First-principles data

At the rev-vdW-DF2 level, the reaction TaNI2* → TaNI* + I* on N-terminated ε-TaN(10-11) (remark: an earlier saddle may be higher) shows a length of the breaking Ta-I bond in the transition state of 3.95 Å, a magnitude of the TS imaginary frequency with the slab atoms held fixed of 12 cm⁻¹, a total net Bader charge of the adsorbed species in the TS geometry of -0.45 e and a change in forward activation energy on including zero-point energy of 0.00 eV.